ωB97M-V//r²SCAN+rVV10 with a CCSD(T) cluster correction gives the etch step (*Si)Si(OH)3 + H2O(g) → *SiH + Si(OH)4(g) (H2O breaking the last Si-Si back bond; once the site has reacted with 2 H2O) on (2×1)-reconstructed Si(100) carrying one H on every dimer atom (1.18 nm^2 surface supercell) (remark: not checked against measurements) a reactant adsorption energy before reaction (negative means binding) of -0.42 eV, an overall reaction energy, separated reactants to separated products of -1.10 eV, a ΔE from separated reactants to adsorbed products, prior to desorption of -1.49 eV and an energy to desorb the gaseous product of 0.39 eV.
ωB97M-V/SMD//B3LYP-D4 predicts that the second transition state in the aqueous cleavage of the Si-N bond of SiH(OH)2-NHSiH3 (a cluster model of silicon nitride) by acid hydrolysis with H3O⁺ (3 further explicit waters, etchant at 1 mol/L, associative path; at this point: Si-N breaks and H transfer) has a bond order (Wiberg) of the Si–N linkage to the departing fragment of 0.15, an intrinsic atomic orbital (IAO) charge on the Si center of 1.66 e and an IAO charge q(N) of the leaving atom of -1.00 e.
RPBE-D3//r²SCAN+rVV10 predicts that NF3/Ge(100)-(2×1)-H (one H bonded to each dimer atom) (coverage 0.78 per nm², reacted: split into NF2 (on Ge) and F (on Ge), 1 F-N bond opened) (remark: not checked against measurements; other products may be lower) has an adsorption energy of the reacted state relative to the gas-phase molecule (negative if exothermic) of -1.90 eV.
HSE06-D3//r²SCAN+rVV10 predicts that CH2F2 on fluorinated α-Al2O3(0001), bridging F density 15.3 × 10¹⁴ cm⁻² (intact molecule, surface coverage 0.73 nm^-2) (remark: not checked against measurements) has an E_slab+ads − E_slab − E_ads,free of -0.17 eV.
r²SCAN predicts that decohesion between adjacent (111) planes in cubic TiC in Fm-3m, no. 225 (interlayer spacing 1.25 Å at the cut, C termination on one face and Ti on the other) (remark: r2SCAN probably overstates the clean faces' magnetism) has an energy per unit area to pull the two half-crystals rigidly apart by 1.05 Å of 6.662 J/m2, an energy per unit area to pull the two half-crystals rigidly apart by 1.4 Å of 8.739 J/m2, an energy per unit area to pull the two half-crystals rigidly apart by 1.9 Å of 10.593 J/m2, an energy per unit area to pull the two half-crystals rigidly apart by 2.6 Å of 11.727 J/m2, an energy per unit area to pull the two half-crystals rigidly apart by 3.6 Å of 12.087 J/m2 and an energy per unit area to pull the two halves far apart without relaxation of 12.360 J/m2.
r²SCAN + Boltzmann transport with a constant mean free path predicts that RbHg2 in Imma (r2SCAN structure, axes a < b < c) (remark: not checked against measurements) has a Δρ_⊥/ρ_0 (orbital, averaged over three axes, Bλ = 100 T·nm) of 2.1 %, a Δρ_⊥/ρ_0 (orbital, averaged over three axes, Bλ = 1000 T·nm) of 47 %, an ordinary (orbital) longitudinal magnetoresistance averaged over three axes at a field–mean-free-path product of 100 T nm of 1.9 % and an ordinary (orbital) longitudinal magnetoresistance averaged over three axes at a field–mean-free-path product of 1000 T nm of 30 %.
ωB97M-V//ωB97X-D3(BJ) predicts that the gas-phase ion-pair formation e⁻ + ZnCl(acac) → Zn(acac)⁺ + Cl⁻ + e⁻ (acac: acetylacetonato) (remark: not checked against measurements) has a 0 K thermochemical limit for the reaction of 7.81 eV.
RPBE//r²SCAN+rVV10 predicts that the reaction OH(surface) + HF(g) → F(surface) + H2O(g) on hydroxylated monoclinic ZrO2(-111), with 4.5 bridging OH per nm², after replacing 3.0 OH per nm² by F (1.33 nm² cell) (remark: not checked against measurements) has a mean ΔE_rxn from zero up to this coverage of -0.58 eV and a mean reaction energy between 1.5 nm⁻² and this coverage of -0.55 eV.
B2GP-PLYP-D3(BJ)//ωB97X-D3(BJ) gives the gas-phase dissociative electron attachment e⁻ + AlCl(OiPr) → Al(OiPr) + Cl⁻ (remark: not checked against measurements) a 0 K thermochemical limit for the reaction of -0.54 eV.
HSE06 on r²SCAN geometries gives an O atom (bonded to 1 In and 3 Zn; 2.99 Å from the defect) at interstitial H (charge -1; as H on metal; nearest metals Zn at 1.7 Å, In at 2.0 Å, Zn at 2.5 Å, Ga at 3.1 Å and Zn at 3.1 Å) in In-Ga-Zn oxide (amorphous, 1:1:2 metal atomic ratio) (remark: such values missed their lab check; a learned potential made the glass; usually not the lowest form at this charge) a C_Q(¹⁷O) of -2.48 MHz.
rev-vdW-DF2 gives SiClF2 adsorbed on Ni/Si-terminated NiSi(010) (axes b < a < c) (remark: this method missed its lab check) an E_form using HF, SiH4, HCl and H2 gases as references of -4.18 eV.
r²SCAN+rVV10//rev-vdW-DF2 predicts that the reaction chain-C6* → CCCCC* + C* on Al/Co-terminated CoAl(110) (chain-C6: a chain of bare carbon atoms) (remark: the same calculation in rev-vdW-DF2 missed its lab check; the slab's lower magnetic state isn't used) has an activation energy from the adsorbed reactant of 1.23 eV.